Crystal & Space group & Case & Theory & Remark & Result \\
\hline
rhombohedral ordered Mg0.5Cd0.5SnO3 & R3 & shear strain of +1.8% between the [11-20] and [0001] directions & MACE-MPA-0 (machine-learned potential) & - & strain energy 0.535 meV atom⁻¹; shearing stress (τ) 0.758 GPa \\
monoclinic WGeSiO6 & P2 & (010)-plane biaxial strain: +0.8% & rev-vdW-DF2 & - & strain energy 0.476 meV atom⁻¹; mean biaxial stress (tension positive) 0.685 GPa \\
Ta3Nb2Ru5 & P4/mmm & -1% biaxial strain in the (110) plane & PET-MAD-S 1.6 (machine-learned potential) & doubtful: it relaxed to a cell whose proportions differ from the given one's by over 8% & strain energy 2.230 meV atom⁻¹; mean biaxial stress (tension positive) -2.392 GPa \\
Ga3AsSb2 & Imm2 & -0.5% uniaxial strain along [010] & PET-OMAD-S (machine-learned potential) & - & strain energy 0.167 meV atom⁻¹; applied uniaxial stress (σ > 0 for tension) -0.410 GPa \\
CdSnO3 & C2/m & -1.2% uniaxial strain along [010] & DFT-PBE & - & strain energy 1.175 meV atom⁻¹; applied uniaxial stress (σ > 0 for tension) -2.055 GPa \\
rhombohedral ordered In0.4Ga0.2Al0.4P & R3m & +3.6% axial strain along [1-100] at fixed cross-section & DFT-r2SCAN & - & strain energy 12.59 meV atom⁻¹; applied uniaxial stress (σ > 0 for tension) 4.856 GPa \\
perovskite BaSnO3 & - & (111)-plane biaxial strain: -2% & rigid-ion Morse (force field) & - & strain energy 11.65 meV atom⁻¹; mean biaxial stress (tension positive) -6.854 GPa \\
rhombohedral ordered FeGe0.25Si0.75 & R3 & +3% biaxial strain parallel to (0001), zero out-of-plane strain & DFT-PBEsol & - & strain energy 31.00 meV atom⁻¹; mean biaxial stress (tension positive) 13.90 GPa \\
monoclinic tantalum niobium oxide (TaNbO5) & Pm & (001)-plane biaxial strain: +0.8% & PET-OMAD-S (machine-learned potential) & - & strain energy 2.372 meV atom⁻¹; mean biaxial stress (tension positive) 3.447 GPa \\
orthorhombic ordered InP0.8As0.2 & Imm2 & -1.5% uniaxial deformation along [010] & PBE+D4 & - & strain energy 1.611 meV atom⁻¹; applied uniaxial stress (σ > 0 for tension) -1.273 GPa \\
ScSbGe2Te2 & P4mm & -1% biaxial strain in the (001) plane & DFT-PBEsol & - & strain energy 1.843 meV atom⁻¹; mean biaxial stress (tension positive) -1.236 GPa \\
CoCuSn2 & P-3m1 & -1.5% biaxial strain in the (11-20) plane, other dimensions held & PET-MAD-S 1.6 (machine-learned potential) & - & strain energy 5.623 meV atom⁻¹; mean biaxial stress (tension positive) -3.521 GPa \\
TiO2 & Pnma & +4.5% biaxial strain in the (010) plane & MACE-MPA-0 (machine-learned potential) & doubtful & strain energy 40.04 meV atom⁻¹; mean biaxial stress (tension positive) 7.841 GPa \\
monoclinic Li2MnO3 & - & +1.6% axial strain along [010] at fixed cross-section & CHGNet 0.3.0 (machine-learned potential) & - & strain energy 1.215 meV atom⁻¹; applied uniaxial stress (σ > 0 for tension) 2.737 GPa \\
rhombohedral ordered In0.4Ga0.6As & R3m & (0001)-plane biaxial strain: +2% & PET-OMat-S (machine-learned potential) & - & strain energy 7.229 meV atom⁻¹; mean biaxial stress (tension positive) 2.154 GPa \\
ScTaC2 & R-3m & -0.8% biaxial strain in the (0001) plane & PET-OMAD-S (machine-learned potential) & - & strain energy 2.279 meV atom⁻¹; mean biaxial stress (tension positive) -4.035 GPa \\